Computed values

1. wurtzite GaN in No. 186, Mo dopant on a Ga site, charge +2, spin 1/2, about Cs symmetry, nucleus: Mo with 4 N at 1.90 to 1.93 Å, part of the defect and with the most spin: hybrid DFT (HSE06) (remark: transition-metal guests' couplings missed their lab check; the orbital term is left out, and may be large) principal ⁹⁵Mo hyperfine value (smallest in size) 37.6 MHz, principal ⁹⁵Mo hyperfine value (middle in size) 37.7 MHz, principal ⁹⁵Mo hyperfine value (largest in size) 128 MHz, core-polarization part of the isotropic ⁹⁵Mo hyperfine coupling 16.8 MHz